First-principles data

Within scalar-relativistic ωB97M-V, the manganese–iron neutral-atom pair in isolation (for the lowest-energy unrestricted determinant found) (remark: unlike r2SCAN's) is found to have a number of spin-up minus spin-down electrons with the atoms 1.2 Å apart of 1, a number of spin-up minus spin-down electrons with the atoms 1.3 Å apart of 1 and a number of spin-up minus spin-down electrons with the atoms 1.4 Å apart of 1. the hafnium–rhenium neutral-atom pair in isolation (for the lowest-energy unrestricted determinant found) was studied in scalar-relativistic ωB97M-V (remark: unlike r2SCAN's), where its number of spin-up minus spin-down electrons with the atoms 0.45 Å apart equals 3, its number of spin-up minus spin-down electrons with the atoms 0.5 Å apart equals 3 and its number of spin-up minus spin-down electrons with the atoms 2 Å apart equals 3. Within scalar-relativistic r2SCAN, an isolated pair of neutral Ga and Ba atoms (lowest electronic state found, spin-unrestricted) is found to have a number of spin-up minus spin-down electrons with the atoms 1.3 Å apart of 1, a number of spin-up minus spin-down electrons with the atoms 1.4 Å apart of 1, a number of spin-up minus spin-down electrons with the atoms 1.5 Å apart of 1, a number of spin-up minus spin-down electrons with the atoms 1.6 Å apart of 1, a number of spin-up minus spin-down electrons with the atoms 1.8 Å apart of 1 and a number of spin-up minus spin-down electrons with the atoms 2 Å apart of 1. Within scalar-relativistic Hartree-Fock, the yttrium–xenon neutral-atom pair in isolation (for the lowest-energy unrestricted determinant found) (remark: unlike r2SCAN's) is found to have a number of spin-up minus spin-down electrons with the atoms 0.5 Å apart of 5, a number of spin-up minus spin-down electrons with the atoms 1.2 Å apart of 5 and a number of spin-up minus spin-down electrons with the atoms 1.3 Å apart of 5.